Computed values

InAlO3 [#194], at 3 GPa by DFT (LDA) -> V/N 10.5 Å3/atom
LaYGa2Si2 [#164] by DFT-PBEsol -> average DOS within approximately ±0.2 eV of the Fermi level 0.229 states/eV per atom, shear modulus (VRH average) 57.84 GPa, Young's modulus (Voigt–Reuss–Hill average) 140.7 GPa, second-order elastic constant C11 181.2 GPa, second-order elastic constant C12 62.62 GPa, second-order elastic constant C13 52.30 GPa
Zr2BTe [#166] by DFT (r2SCAN) -> electron-phonon resistivity at 300 K 31.9 μΩ-cm
ordered ZnGeP1.5As0.5 [#5] by N12-SX -> theoretical Eg 1.96 eV
Mg2PtPd [P4/mmm] by PET-OMat-S (machine-learned potential) (remark: without LO-TO splitting) -> ω_max(Γ) 309 cm⁻¹
Ba3In2O6 [#139], +3% shear strain between [110] and [001] by DFT (r2SCAN) -> minimum optical phonon frequency ω_min at the Γ point (imaginary modes negative) 59.78 cm⁻¹
Cs2TiSe3 [#63], -1% biaxial strain in the (010) plane by hybrid DFT (HSE06) -> theoretical Eg 1.75 eV
ordered Cd0.6Hg0.4S [#160], -2% uniaxial strain along [0001] by r2SCAN+D3(BJ) -> V/N 25.1 Å3/atom
BeMg3Te3S [#8] by DFT (r2SCAN) -> conduction-band effective mass 0.31 m_0
Ag4TiTe4 [I-42m], -4.5% biaxial strain in the (110) plane by DFT (r2SCAN) -> minimum optical phonon frequency ω_min at the Γ point (imaginary modes negative) 18.62 cm⁻¹, mean electronic dielectric constant ε∞ 9.849, isotropically averaged refractive index n(λ → ∞) 3.138
GeSi4C5 [R3m] by DFT-PBEsol -> conduction-band effective mass 0.30 m_0
ordered VMoS0.5Se3.5 [#156] by DFT-PBEsol -> magnetization M 0.14 Bohr magnetons per atom